| formula | symmetry | case | theory | remark | result |
|---|---|---|---|---|---|
| bixbyite indium oxide | Ia$\bar{3}$ | Ge$_\text{In}$-F$_\text{i}$, charge +1, spin 1/2, on the In site with 6 O at a mean 2.18 Å, about C1 symmetry, nucleus: In with 6 O at 2.12 to 2.31 Å, 4.45 Å from the atom with the most spin | HSE06 hybrid DFT | a lower, rearranged state exists; the isotropic part lacks core polarization | ¹¹⁵In hyperfine A-tensor eigenvalue with the smallest absolute value -30.8 MHz; ¹¹⁵In A-tensor principal component (middle in magnitude) -40.3 MHz; ¹¹⁵In HFC tensor principal value of greatest magnitude -40.8 MHz |
| gas-phase reaction CH3CH(OH)CH2NCH2 → CH2CHCH2NCH2 + H2O | - | - | r2SCAN-D4//PBE0-D3(BJ) | not checked against measurements | enthalpy of reaction at 298 K 75.7 kJ/mol |
| dissociation of adsorbed Ta(CH$_{3}$O)$_{2}$(NH) to adsorbed Ta(CH$_{3}$O)$_{2}$ and NH on N-terminated ε-TaN(10$\bar{1}$1) | - | - | harmonic transition-state theory on rev-vdW-DF2 | this method missed its lab check on barriers | log10 of the forward rate constant in s⁻¹ at 200 °C 3.0; log10 of the forward rate constant in s⁻¹ at 300 °C 4.8; log10 of the forward rate constant in s⁻¹ at 400 °C 6.1; log10 of the site-normalized backward rate constant in s⁻¹ at unit coverages, 300 °C 7.7 |
| bare Ru(0001) surface | - | trimethylaluminium adsorbed, 1.01 nm² supercell | r2SCAN+rVV10 | - | adsorption energy of the intact molecule, negative when bound -2.29 eV |